compound  symmetry  case  functional  result
Cs3SbSe3  P213  -  r2SCAN+rVV10  vibrational Helmholtz free energy at 50 K 13 meV/atom; vibrational Helmholtz free energy at 100 K 2 meV/atom; vibrational Helmholtz free energy at 200 K -35 meV/atom; vibrational Helmholtz free energy at 298 K -85 meV/atom; vibrational Helmholtz free energy at 600 K -280 meV/atom; vibrational Helmholtz free energy at 1000 K -599 meV/atom
EuTaO4  C2/c  at 600 K  r2SCAN  upper cut-off frequency enclosing 50% of the integrated spectral thermal conductivity κ(ω) for 100 nm grains 81 1/cm; upper cut-off frequency enclosing 90% of the integrated spectral thermal conductivity κ(ω) for 100 nm grains 404 1/cm